{"formula": "NiGeO₃", "sg": "Pnma", "case": "temperature: 300", "xc": "Boltzmann equation in the hybrid HSE06", "remark": "without scattering by spins", "mean lattice thermal conductivity at 300 K by the Boltzmann equation in HSE06 [W/(m K)]": 19.26, "lattice thermal conductivity in HSE06 at 300 K in the worst direction [W/(m K)]": 8.75, "ratio of the lattice thermal conductivity in HSE06 at 300 K in the best direction to that in the worst": 3.6}
{"formula": "B2 lithium auride", "case": "no spin", "xc": "r2SCAN+rVV10", "formation energy [eV per atom]": -0.49}
{"formula": "Rb2CuZnSiAs3", "sg": "Pm", "case": "(010) surface", "xc": "r2SCAN+rVV10", "remark": "may be polar", "surface energy [J/m²]": 0.66}
{"formula": "GdLu3O6", "sg": "Ibca", "xc": "r²SCAN", "remark": "without scattering by spins", "lattice thermal conductivity along a at 300 K by the Boltzmann equation in r2SCAN [W/(m K)]": 11.58, "lattice thermal conductivity along b at 300 K by the Boltzmann equation in r2SCAN [W/(m K)]": 11.39, "lattice thermal conductivity along c at 300 K by the Boltzmann equation in r2SCAN [W/(m K)]": 12.16, "mean lattice thermal conductivity with one isotope of each element at 300 K by the Boltzmann equation in r2SCAN [W/(m K)]": 11.73, "lattice thermal conductivity in its best direction at 300 K by the Boltzmann equation in r2SCAN [W/(m K)]": 12.16}
{"formula": "HfGeS₃", "sg": "R3c", "xc": "r2SCAN+rVV10", "net magnetic moment [μB per atom]": 0.00}
{"formula": "yttrium copper oxide YCu₃O₃", "sg": "Im3̄", "xc": "r2SCANh", "theoretical band gap [eV]": 2.17}
{"formula": "Fe2TaW3O12", "sg": "P-1", "xc": "r²SCAN", "density [g/cm³]": 8.11, "energy above competing phases [meV/atom]": 115, "cohesive energy [eV/atom]": 6.31, "states at Fermi level [per eV per atom]": 0.35}
{"formula": "potassium platinum hydride K₂PtH₄", "sg": "P4/mmm", "case": "carriers: electrons", "xc": "full matrix elements in PBEsol, on HSE06's bands", "electron mobility from full matrix elements [cm²/(V s)]": 61}
{"formula": "scandium vanadium aluminum boride ScVAl₂B₈", "sg": "P6mm", "xc": "r²SCAN", "formation energy [eV per atom]": -0.45}
{"formula": "vanadium boride V₃B₂", "sg": "P4/mbm", "xc": "r2SCAN, harmonic", "top of the phonon spectrum by r2SCAN [cm⁻¹]": 772, "lowest phonon among the waves that double the cell (negative if imaginary) by r2SCAN [cm⁻¹]": 160, "ratio of the lowest phonon gap's upper edge to its lower by r2SCAN (1 if there is no gap)": 1.39}
{"formula": "Li₁₈ZnNi₃Mn₄C₈O₂₄F₁₈", "sg": "P1̄", "xc": "r²SCAN", "formation energy [eV per atom]": -2.31}
{"formula": "iridium platinum phosphide Ir₂Pt₃P₁₀", "sg": "P2₁/c", "xc": "HSEsol", "formation energy [eV per atom]": -0.91}
{"formula": "RbNaMo2O4", "sg": "P2/m", "xc": "r2SCAN+U", "net magnetic moment [μB per atom]": 0.00}
{"formula": "w-BN", "sg": "P63mc", "case": "(11-20) surface", "xc": "r2SCAN+rVV10", "surface energy [J/m²]": 2.72}
{"formula": "copper(II) titanate", "sg": "Cc", "xc": "r2SCAN+U", "density [g/cm³]": 5.14, "energy above competing phases [meV/atom]": 76}
{"formula": "anatase TiO2", "sg": "I41/amd", "xc": "DD-r2SCANH", "excess of the least direct gap over the band gap by DD-r2SCANH [eV]": 0.35}